{"formula": "Al", "sg": "Fm-3m", "case": "midpoint of the slip by 1/6[11-2] on (111), supercell of reduced length", "xc": "PBEsol on r2SCAN geometries", "remark": "not checked against measurements", "generalised stacking fault energy (GSFE) [mJ/m²]": 162}
{"formula": "the midpoint of the slip by 1/6[11-2] on (111) in a random fcc Al0.917Mg0.083 alloy", "case": "without segregation", "xc": "DFT-r2SCAN", "remark": "not checked against measurements", "γ_GSF [mJ/m²]": 192}
{"formula": "midpoint of 1/3[1-100] slip on (0001) in random hcp Ru0.5Re0.5", "case": "no segregation", "xc": "DFT-r2SCAN", "remark": "not checked against measurements", "γ_GSF [mJ/m²]": 921}
{"formula": "midpoint of the 1/6[11-2](111) slip path in a random fcc Cu0.75Ni0.25 alloy", "case": "no segregation", "xc": "PBEsol on r2SCAN geometries", "remark": "not checked against measurements", "γ_GSF [mJ/m²]": 226}
{"formula": "the midpoint of the slip by 1/6[11-2] on (111) in a random fcc Au0.917Sn0.083 alloy", "case": "without segregation", "xc": "PBEsol on r2SCAN geometries", "remark": "not checked against measurements", "γ_GSF [mJ/m²]": 56.2}
{"formula": "the midpoint of the slip by 1/3[1-100] on (0001) in a random hcp Ru0.917Pt0.083 alloy", "case": "without segregation", "xc": "PBEsol on r2SCAN geometries", "remark": "not checked against measurements", "γ_GSF [mJ/m²]": 919}
{"formula": "the midpoint of the slip by 1/6[11-2] on (111) in a random fcc Ag0.917Zn0.083 alloy", "case": "without segregation", "xc": "PBEsol on r2SCAN geometries", "remark": "not checked against measurements", "γ_GSF [mJ/m²]": 110}
{"formula": "Au", "sg": "Fm-3m", "case": "midpoint of the slip by 1/6[11-2] on (111), supercell of reduced length", "xc": "PBEsol on r2SCAN geometries", "remark": "not checked against measurements", "generalised stacking fault energy (GSFE) [mJ/m²]": 90.1}